Calculated properties

1. Ag at the Σ9 (114)[11̄0] symmetric tilt grain boundary in fcc Rh, substitutional solute on the Rh site, 3.26 atoms nm⁻²: LAK + Landauer transport (remark: the same calculation in r2SCAN missed its lab check on pure metals' clean boundaries; may not be converged) excess specific resistance relative to the clean boundary 0.158 fΩ m², specific resistance 0.557 fΩ m², ⟨R⟩, average electron reflection probability 57.1 %, Landauer conductance per unit cross-sectional area 1.025 ×10¹⁵ S/m²
2. Ti₂AlN (P6₃/mmc, no. 194), germanium in an interstitial position: RPBE on r2SCAN geometries (remark: not checked against measurements) heat of solution of Ge from bulk germanium 1.86 eV
3. Pca2_1 Hf₀.₅Zr₀.₅O₂(001) ferroelectric capacitor with RuAl(110) top and bottom electrodes in short circuit, 8 cation planes thick, ordered alloy, CsCl-type RuAl strained to fit the film, abrupt single-domain model, polarization counted from cubic fluorite, with 1/2 O added and 1/2 H added for each outermost cation at its top interface, polarized toward the top interface: HSE06 band edges on the r2SCAN+rVV10 line-up (remark: this method missed its lab check) electron barrier height for polarization directed away from the interface 2.05 eV, n-type SBH (polarization into the interface) 2.26 eV, p-type SBH (polarization away from the interface) 3.71 eV, Φp (P pointing toward the interface) 3.50 eV
4. gaseous As(NEt2)2(OH), name: bis(diethylamino)(hydroxy)arsine: binary-encounter-Bethe (BEB) theory on G0W0 levels//ωB97X-D3(BJ) (remark: not checked against measurements) k_ion (Maxwellian electrons, kBT = 2 eV) 1e-15 m³/s, k_ion (Maxwellian electrons, kBT = 3 eV) 7.3e-15 m³/s, k_ion (Maxwellian electrons, kBT = 5 eV) 4.6e-14 m³/s, k_ion (Maxwellian electrons, kBT = 10 eV) 2.4e-13 m³/s
5. amorphous InGaZnO4 with 6.9 OH per nm², band of the bend of OH bonded to Ga and In (the highest in wavenumber of 3 such; one mode per cell) at the reacting site before the step O-H* + O-SiH2(NEt2)* → (O)2SiH2* + HNEt2 (earlier: SiH2(NEt2)2 binds at O-H and loses NEt2 as HNEt2), 1.2 nm² cell: r2SCAN+rVV10 (remark: such values missed their lab check in r2SCAN+rVV10; one small patch, and a learned potential made the glass) vibrational frequency in the harmonic approximation 1164 1/cm
6. TiB2 (P6/mmm), added W atom, having taken the site of one Ti, which it pushed off: r2SCAN net Bader charge of tungsten 0.96 e, magnetic moment on the W atom 0 μ_B, Ω_rel 20.7 Å3, minimum W-B distance 2.32 angstrom, minimum W-Ti distance 2.48 angstrom
7. a-HfO₂/a-InGa₃Zn₂O₈ stack, O atom (bonded to 1 N at 1.29 Å and 1 In at 2.11 Å with an angle of 114°; bonded to the added N; 0.5 Å into the amorphous InGa3Zn2O8 from the interface) at an O vacancy with added N (charge +4; spin moment 1 μB; at the interface) in a stack: HSE06 (remark: one small model of the interface; includes a wider rearrangement of the stack; atoms move off their sites) q_O (IAO, ground state) -0.41 e
8. polar orthorhombic HfO₂ (space group 29) with a cation-site Ce fraction of 12.5%, (111)-oriented film at 0% epitaxial strain, biaxial, one Hf₂₈Ce₄O₆₄ special quasirandom structure, uniform switching in which polar layers become spacers and vice versa: r2SCAN+rVV10 mean displacement of the anion sublattice relative to the cation sublattice 0.537 angstrom, effective charge per anion over the polarisation reversal path -1.93 e
9. regular Ge-Ge bond near the GeO₂/Ge(001) interface (model 2), 0.3 Å into the Ge from interface 1, at a site bonded to 3 Ge + 1 O: r2SCAN (remark: one site in one model; shallow levels aren't counted) most stable charge state over the full Ge bandgap 0.00 e
10. CH₃C(O)OOH + SiF₃(AsH₂) reaction yielding CH₃COOH + SiF₃(OAsH₂) in water, purely implicit solvation in pure water, undissociated molecules at 1 M: DLPNO-CCSD(T)/CBS//B3LYP-D4 plus ωB97M-V/SMD solvation (remark: checked against only a few measurements) Gibbs free energy of reaction at 25 °C -398.6 kJ/mol
11. a Si dangling bond (backed by three N) with added SH near the interface of Si3N4 on the polar faces of GaN, 1.0 Å into the amorphous Si3N4 from interface 2, the N face, (000-1), of GaN against Si3N4: TASK (remark: one site in one model; a lower structure may be missing; the passivant also bonds to other atoms; the passivant doesn't stay bonded at the defect; the defect moves or rebonds away from this site; a nearby site is lower; a lower state of another sort isn't counted; the same calculation in HSE06 missed its lab check) +2/0 trap level above the GaN valence band edge 1.62 eV
12. Al3Hf (I4/mmm), free-standing 1.15 nm diameter [100] nanowire, D022 structure, 24 atoms per repeat, as Al18Hf6, 300 K, current along the wire: RPBE on rescaled r2SCAN geometries (remark: not checked against measurements; partly reconstructed from the ideal cut) ballistic quantum conductance at ΔEF = -0.2 eV 3.88 G₀, ballistic quantum conductance at ΔEF = -0.1 eV 4.41 G₀, ballistic quantum conductance at ΔEF = +0.1 eV 6.79 G₀, ballistic quantum conductance at ΔEF = +0.2 eV 4.71 G₀